r2SCAN+rVV10 run on IrTe4Y5 (space group #139) finished: volume-normalised absorption cross-section of a small spherical particle in water over 400–700 nm = 9.2 μm²/μm³, volume-normalised absorption cross-section of a small spherical particle in water over 700–1350 nm = 14 μm²/μm³
r2SCAN+U run on strontium cobaltite (space group #15) finished: Néel temperature = 12 K, mean-field ordering temperature = 15 K, Curie-Weiss temperature θ_CW = -9.7 K, magnon bandwidth W = 9.3 meV, maximum magnon velocity v_max = 3.1 km s⁻¹, spin-wave velocity along the slowest direction = 2.4 km s⁻¹